Simulation summary

| crystal | space group | system | method | remark | result |
|---|---|---|---|---|---|
| Si2CGe | Cm | +1% biaxial strain in the (010) plane | DFT (PBE) | doubtful: the k-mesh, or the interpolation on it, may be too coarse | density of states N(E) averaged over approximately E$_F$ ± 0.2 eV 0.143 states/eV per atom |
| N5 Nb3 Ta2 | Immm, #71 | - | DFT (PBE) | doubtful | density of states N(E) averaged over approximately E$_F$ ± 0.2 eV 0.328 states/eV per atom |
| B4 Fe3 Pt1 | Imm2, #44 | - | DFT (PBE) | - | density of states N(E) averaged over approximately E$_F$ ± 0.2 eV 0.537 states/eV per atom; spin polarization near the Fermi level -61.22 %; largest single-site spin moment (m$_{max}$) 1.450 Bohr magnetons |
| Hg2TeS | Ima2 | - | DFT (PBE) | - | density of states N(E) averaged over approximately E$_F$ ± 0.2 eV 0.387 states/eV per atom |
| Zr4TiN5 | R-3m | - | DFT (PBEsol) | - | density of states N(E) averaged over approximately E$_F$ ± 0.2 eV 0.346 states/eV per atom |
| Hf1 Si4 Ti1 | Amm2, #38 | - | DFT (PBEsol) | - | density of states N(E) averaged over approximately E$_F$ ± 0.2 eV 0.226 states/eV per atom |
| Mo1 S2 Se2 Sn1 | Cm, #8 | - | r2SCAN meta-GGA | doubtful | density of states N(E) averaged over approximately E$_F$ ± 0.2 eV 0.314 states/eV per atom |
| Bi1 Se2 Ta1 Te2 | P3m1, #156 | - | r2SCAN meta-GGA | - | density of states N(E) averaged over approximately E$_F$ ± 0.2 eV 0.681 states/eV per atom |
| Co3 Mn1 | Pm$\bar{3}$m, #221 | - | r2SCAN meta-GGA | doubtful | density of states N(E) averaged over approximately E$_F$ ± 0.2 eV 1.887 states/eV per atom; mean magnitude of the group velocity on the Fermi surface 2.223 10⁵ m/s |
| cubic Rb3Bi | Fm-3m | +1.6% uniaxial strain along [110] | DFT-LDA | - | density of states N(E) averaged over approximately E$_F$ ± 0.2 eV 0.040 states/eV per atom |
| C2 Mo1 Si1 | P6$_3$mc, #186 | - | r2SCAN meta-GGA | - | density of states N(E) averaged over approximately E$_F$ ± 0.2 eV 0.407 states/eV per atom |
| Al1 As1 C2 Ti4 | P$\bar{6}$m2, #187 | +3% [1$\bar{1}$00] uniaxial strain | DFT-LDA | - | density of states N(E) averaged over approximately E$_F$ ± 0.2 eV 0.519 states/eV per atom |